PBEsol with a finer k-mesh on r2SCAN+rVV10 geometries run on short-circuited Mo(110)/HfO₂(001)/Mo(110) capacitor with a polar Pca2_1 film, 8 cation planes thick, bcc Mo strained to fit the film, abrupt single-domain model, polarization counted from cubic fluorite, with 1 O removed for each outermost cation at its top interface, polarized away from the top interface (remark: not checked against measurements; an energy is sensitive to the k-mesh; includes any change in the interface's reconstruction) finished: energy change from the stoichiometric interface (relative to O2 at 0 K, uncorrected) = 4.31 eV per O removed